| Crystal | Case | Functional | Remark | Initial-state O 1s binding-energy shift (relative to its element's mean in the defect-free film) [eV] | Initial-state O 1s binding-energy shift (relative to the same atom without the defect) [eV] |
|---|---|---|---|---|---|
| low-density non-crystalline InGaZnO4 (mass density 5.24 g/cm³) | O atom (bonded to 2 In and 2 Zn; 3.36 Å from the defect) at an O vacancy holding one H (charge -1; as H on metal; the missing O was bonded to 2 In and 2 Zn; nearest metals In at 1.7 Å, Zn at 1.8 Å, In at 2.1 Å, Zn at 2.3 Å and Ga at 3.4 Å) | r2SCAN | not checked against measurements; a learned potential made the glass; it may ionize in a larger cell; metals trap two of the electrons, and in HSE06 such forms are almost never as stable as charge +1; without the cell's charged background, about 0.2 eV higher per unit of positive charge; with the core hole its sign may differ | -0.41 | -0.12 |